{"formula": "ordered In0.5Al0.5P0.75As0.25", "sg": "R3m", "case": "under uniaxial strain of +2% in the [0001] direction", "xc": "r²SCAN", "remark": "doubtful", "ε_∞ (isotropic average)": 8.820, "polarization-averaged long-wavelength refractive index": 2.970}
{"formula": "potassium thallium indium chloride K2TlInCl8", "sg": "I-4", "case": "at 2 GPa", "xc": "r2SCAN+D3(BJ)-ATM", "ε_∞ (isotropic average)": 2.954, "polarization-averaged long-wavelength refractive index": 1.719, "n_e − n_o": -0.012}
{"formula": "ZnSiPAs", "sg": "I2_12_12_1", "xc": "PBEsol", "remark": "doubtful", "ε_∞ (isotropic average)": 11.80, "polarization-averaged long-wavelength refractive index": 3.436}
{"formula": "Ag3Au3TaNbS8", "sg": "C222", "xc": "r²SCAN", "ε_∞ (isotropic average)": 5.467, "polarization-averaged long-wavelength refractive index": 2.338}
{"formula": "radium selenide RaSe2", "sg": "C2/c", "xc": "r²SCAN", "remark": "doubtful", "ε_∞ (isotropic average)": 5.607, "polarization-averaged long-wavelength refractive index": 2.368}
{"formula": "tribarium tungstate (Ba3WO6)", "sg": "C2/m", "xc": "r2SCAN+D3(BJ)-ATM", "ε_∞ (isotropic average)": 4.196, "polarization-averaged long-wavelength refractive index": 2.049}
{"formula": "zinc-blende ZnSe", "sg": "F-43m", "case": "+3% uniaxial strain along [001]", "xc": "PBEsol", "remark": "doubtful", "ε_∞ (isotropic average)": 7.484, "polarization-averaged long-wavelength refractive index": 2.736, "observed": "unstrained ZnSe (F-43m): refractive index = 2.44 (at 2000 nm, 298 K); unstrained ZnSe (zincblende, F-43m): electronic permittivity = 6.2 (300 K)"}
{"formula": "calcium tin selenide CaSn2Se3", "sg": "Immm", "case": "strained +2.25% in shear between [001] and [010]", "xc": "r2SCAN+D3(BJ)", "remark": "doubtful: the cell may not be fully relaxed", "ε_∞ (isotropic average)": 15.80}
{"formula": "Mg3ZnSe2Te2", "sg": "C2", "xc": "r²SCAN", "ε_∞ (isotropic average)": 5.189, "polarization-averaged long-wavelength refractive index": 2.278}
{"formula": "Na4SeS3", "sg": "P3m1", "xc": "PBEsol", "remark": "doubtful", "ε_∞ (isotropic average)": 4.797, "polarization-averaged long-wavelength refractive index": 2.190}
{"formula": "Al2Si2S5O", "sg": "Cm", "xc": "PBEsol", "ε_∞ (isotropic average)": 6.678, "polarization-averaged long-wavelength refractive index": 2.584}
{"formula": "ordered CdS0.6Se0.2Te0.2", "sg": "Imm2", "xc": "r²SCAN", "remark": "doubtful", "ε_∞ (isotropic average)": 6.236, "polarization-averaged long-wavelength refractive index": 2.497}
{"formula": "Ag2SnPbBr6", "sg": "Cm", "case": "+1% biaxial strain in the (001) plane", "xc": "PBEsol", "ε_∞ (isotropic average)": 4.690, "polarization-averaged long-wavelength refractive index": 2.166}
{"formula": "Y2ScCu3O6", "sg": "C2/m", "xc": "PBEsol", "remark": "doubtful: it relaxed to a cell whose proportions differ from the given one's by over 8%", "ε_∞ (isotropic average)": 5.395, "polarization-averaged long-wavelength refractive index": 2.323}
{"formula": "yttrium scandium sulfide YScS4", "sg": "P-1", "xc": "PBEsol", "ε_∞ (isotropic average)": 8.333, "polarization-averaged long-wavelength refractive index": 2.887}
{"formula": "Cs2Au2TiS4", "sg": "C222", "xc": "PBEsol", "ε_∞ (isotropic average)": 6.286, "polarization-averaged long-wavelength refractive index": 2.507}